Computed values

## gas-phase dissociative electron attachment e⁻ + Hguan → CH3CHNHC(N(CH3)2)NCH(CH3)2 + CH3⁻, parent molecule: N,N'-diisopropyl-N'',N''-dimethylguanidine
PBE0-D3(BJ)//ωB97X-D3(BJ) results
remark: not checked against measurements
minimum energy thermochemically required for the reaction at 0 K: 3.41 eV

## MoSi2 (molybdenum disilicide) in I4/mmm, Pt diffusion via vacancies, on the Si sublattice, in a pair with one Si vacancy
RPBE on r²SCAN geometries results
remark: not checked against measurements; an upper bound; activation energies built on it missed their lab check
in-plane migration barrier, (001) plane: 0.86 eV
upper bound on the barrier to 3D long-range migration, Em: 2.67 eV
E_saddle,max (solute hops) − E_min (solute–vacancy pair): 0.30 eV

## Cl on O's site in amorphous In-Ga-Zn oxide (In:Ga:Zn = 3:1:1), at an O site originally bonded to Ga at 1.85 Å, Ga at 1.95 Å, In at 2.16 Å
HSE06 (relaxed in HSE06) results
remark: a learned potential made the glass; not checked against measurements; one site in one model
reaction energy ΔE for V_O (charge 0) + ½Cl2 → filled site (charge +1) with EF at the conduction band minimum (negative if favourable): -2.79 eV
reaction energy ΔE for V_O (charge +2) + ½Cl2 → filled site (charge +1) with EF at the conduction band minimum (negative if favourable): -0.46 eV

## NH2- and NH-covered beta-phase Si3N4(0001) (6.0 and 6.0 per nm², respectively), Ti atom (bonded to 4 I, and to N of the surface) of intact adsorbed TiI4, surface coverage 0.67 nm⁻²
HSE06 ΔSCF on r²SCAN+rVV10 geometries results
remark: not checked against measurements; a bond of the surface opens; less sure, as electrons probably drifted into a level that the hole pulls down; less sure for a transition metal in a compound
core-level Ti 2p3/2 binding-energy shift (relative to Ti bonded to 4 I in gaseous titanium tetraiodide): -2.95 eV